DFT results

Task: estimate the HSE06 ΔSCF on r²SCAN+rVV10 geometries result for a Br atom (bonded to 2 In of the surface) of reacted HBr (split into Br (on In) and H (on O)) on bare (111) surface of cubic bixbyite In$_2$O$_3$ (coverage 0.56 per nm²) (remark: its lab check passed, but had no case like this; other products may be lower).
Answer: core-level Br 3d5/2 binding energy (from the vacuum level of the adsorbate-free surface, calibrated to one measured line) 74.02 eV

Task: estimate the HSE06 ΔSCF on r²SCAN+rVV10 geometries result for a Br atom (bonded to Hf of the surface) of reacted HBr (split into Br (on Hf) and H (on O)) on a-HfO$_2$ with F coverage of 6.7 nm⁻² (coverage 0.84 per nm²) (remark: its lab check passed, but had no case like this; one small patch, and a learned potential made the glass; the surface is metastable, as it has a lower form; other products may be lower).
Answer: core-level Br 3d5/2 binding energy (from the vacuum level of the adsorbate-free surface, calibrated to one measured line) 73.62 eV